Simulation summary

LaScO3 in P3m1 by PBE -> mean electron effective mass 1.04 m_e
calcite-type strontium carbonate, uniaxial strain ε = -3% along [1-100] by r²SCAN -> mean electron effective mass 0.70 m_e
GeBi4Te7 in P-3m1, at 4 GPa by LDA -> mean electron effective mass 0.11 m_e; vs measured: GeBi4Te7 (P-3m1): electron mass = 0.27 m_e (298 K, conductivity mass, strongly degenerate n-type, plasma-edge reflectivity)
Swarts reagent (SbF3) in Fm-3m by LDA -> mean electron effective mass 0.49 m_e
ZnCd3S3Se in Pm by r²SCAN -> mean electron effective mass 0.15 m_e
Li2TaNbO6 in R-3, at 2 GPa by PBE -> mean electron effective mass 0.63 m_e
demicheleite-(Br) (bismuth thiobromide) in Pnma, uniaxial strain ε = +2.4% along [010] by r²SCAN+rVV10 -> mean electron effective mass 0.43 m_e
MgSnGe2N4 in Cm, at 10 GPa by LDA -> mean electron effective mass 0.54 m_e
Sn2LaKO6 in P4/mmm by PBEsol -> mean electron effective mass 0.21 m_e
Al3ScO6 in Cm by PBE (remark: doubtful) -> mean electron effective mass 1.67 m_e
Mo3WS5Se3 in Cm, biaxially strained by +2.4% in the (100) plane by PBE+D3(BJ) -> mean electron effective mass 0.56 m_e
SnSi3C4 in P-43m by PBEsol -> mean electron effective mass 0.59 m_e
AlScGa2O6 in P1, biaxially strained by +1.5% in the (100) plane by PBEsol -> mean electron effective mass 0.34 m_e
Fe3GaO6 in R3 by revPBE (remark: doubtful) -> mean electron effective mass 3.60 m_e
Lu2GaAlO6 in C2/m by PBE -> mean electron effective mass 0.35 m_e
CdZn4O5 in I-4m2 by AM05 -> mean electron effective mass 0.10 m_e